First-principles data

r²SCAN+rVV10 gives NH4CrCl3 in Cc an energy above competing phases of -2 meV/atom.
r2SCAN gives Mn4Rh3Pt in R-3m a bulk modulus of 176 GPa.
r2SCAN gives Mn2Tl3As2 in I4/mmm a magnetic moment of 0.0 μB/atom.
r2SCAN predicts that Li4Pt9H27 in P4/mmm has a density of 8.22 g/cm³, an energy above competing phases of 14 meV/atom, a cohesive energy of 3.19 eV/atom and a states at Fermi level of 0.11 per eV per atom.
r²SCAN+rVV10 predicts that MgGeS3 in P-1 (no spin) has a density of 2.90 g/cm³ and a cohesive energy of 3.90 eV/atom.
derived from DFT (r²SCAN) gives Ag(HF)(NO3) in P212121 a band gap of the r2SCAN run from which G0W0 starts of 2.40 eV.
r²SCAN+rVV10 gives Mn3As2 in Ibam a density of 5.13 g/cm³ and a cohesive energy of 3.71 eV/atom.
r2SCAN predicts that CaGeP in P4/nmm has a density of 3.49 g/cm³, a cohesive energy of 3.90 eV/atom and a states at Fermi level of 0.25 per eV per atom.
r2SCAN predicts that chondrodite Mg5Si2O8F2 has a density of 3.21 g/cm³, an energy above competing phases of -3 meV/atom and a cohesive energy of 5.72 eV/atom. As measured, Mg5Si2O8F2 (P21/c) has a density of 3.136 g/cm³ (chondrodite, 298 K, X-ray diffraction).
r2SCAN gives bismuth uranate in Pca21 a volume of 15 Å³/atom.
r2SCAN gives CdFe2OTe3 in Pmc21 a largest atomic moment of 3.08 μB, a magnetisation of 0.00 T and a lead of parallel spins over the best other order of -370 meV per magnetic atom.
r2SCAN predicts that BaSn2AsN in C2/c has a formation energy of -0.4 eV/atom.
r²SCAN+rVV10 gives CsGaPo2 in C2/c a volume of 42 Å³/atom.
r2SCAN gives Mn11Pb2As6 in P4mm (remark: the magnetic order is undecided) a magnetic moment of 0.2 μB/atom.
an independent-particle absorption spectrum (r²SCAN, shifted to G0W0's gap) gives Ba2GeTe2Se2 in P21/m (gap: G0W0, wavelength: 480, thickness: 500) a computed height of the onset of absorption above the band gap of 0.46 eV, a refractive index at 480 nm of 2.85 and a birefringence at 480 nm of 0.447.
r²SCAN+U+rVV10 gives ZnMnGeO4 in Pnma a volume of 12 Å³/atom.
r2SCAN gives InOsO4 in P21/c a computed band gap of 0.9 eV.
HSE06 gives MnAlZrO5 in P21/c a volume of 10 Å³/atom.
r2SCAN gives the (01-11) surface plane of BaMg2Sb2 in P-3m1 a surface energy of 0.4 J/m2.
OFR2 gives MnCu2 in I4/mmm a largest atomic moment of 3.59 μB, a magnetisation of 1.22 T, a size of the spin polarisation at Fermi level of 15 % and a lead of parallel spins over the best other order of 139 meV per magnetic atom.
r2SCAN gives Fe6NiRh4Ga in I-4m2 a magnetic moment of 1.9 μB/atom.
r2SCAN gives phosphorus oxynitride in P1 a volume of 16 Å³/atom.
r2SCAN predicts that Fe2MnAl in I4/mmm has a volume of 13 Å³/atom.
HSE06 predicts that tetragonal rutile tin dioxide has a magnetic moment of 0.0 μB/atom.
r2SCAN predicts that Zn2MoO5 in C2 has a volume of 11 Å³/atom.
r2SCAN gives Sc3In3N2O2F20 in P1 a shear modulus of 21 GPa and a Young's modulus of 45 GPa.
r²SCAN+U gives MnVF4 in Cmmm a computed least direct gap of 2.21 eV.
r2SCAN gives Ga2MoO6 in Pbcn a density of 6.01 g/cm³, an energy above competing phases of 55 meV/atom and a cohesive energy of 5.18 eV/atom.
r2SCAN gives FeTa3N6 in P-1 a volume of 12 Å³/atom.
HSE06 gives Na2CeO3 in C2/c a volume of 14 Å³/atom.
r2SCAN predicts that CaCuSnS2 in Pm has a formation energy of -1.1 eV/atom.
r²SCAN+rVV10 predicts that Cu3Cd2Zn in R-3m has a computed band gap of 0.0 eV.